DFT results

crystal	space group	method	remark	mixing enthalpy with respect to F-43m CdSe and F-43m CdO [meV per atom]
Cd2SeO	P-4m2	vdW-DF-cx	doubtful: the cell and its end members may not have kept one structure	78.60